DFT results

Task: estimate the r²SCAN result for Ta3Mn2Ag in P4/mmm (remark: without LO-TO splitting).
Answer: highest optical phonon frequency at Γ 299 cm^-1

Q: What does PET-MAD-S 1.6+D3(BJ) (machine-learned potential) give for Te2SbAsCl2 in Cm (remark: without LO-TO splitting)?
A: The highest optical phonon frequency at Γ is 247 cm^-1.

Task: estimate the HSE06+D3(BJ) result for C46H54Si2 in P-1 (at 2 GPa) (remark: without LO-TO splitting).
Answer: highest optical phonon frequency at Γ 3274 cm^-1

Q: What does PBEsol give for bismuth thallium iron oxide (BiTl2FeO6) in R3, #146 (remark: not the ground state; without LO-TO splitting)?
A: The highest optical phonon frequency at Γ is 496 cm^-1.